{"formula": "gaseous Hf(C13H14)(OMe)(Me) (C13H14 has SMILES CC(C)(c1ccc[cH-]1)c1ccc[cH-]1)", "case": "from the crystal with space group P21/c, 4 formula units per primitive cell, hypothetical packing copied from the Zr analogue", "xc": "rev-vdW-DF2", "total dipole moment [D]": 1.70, "mean Hf-O bond length [Å]": 1.919, "mean Hf-C bond length [Å]": 2.496}
{"formula": "gaseous B(SMe)3", "case": "name: tris(methanethiolato)borane", "xc": "ωB97M-V without VV10//ωB97X-D3(BJ)", "total dipole moment [D]": 0.01}